DFT results

1. (010) NiScSi surface (Pnma, No. 62), thickness t = 8.0 Å: DFT (PBE) workfunction 4.0 eV
2. (0001) α-Zr surface (P6_3/mmc, No. 194), thickness t = 7.8 Å: DFT (PBEsol) workfunction 3.7 eV [measured: Zr (P63/mmc): work function 4 eV (approximate mid-value of reported values)]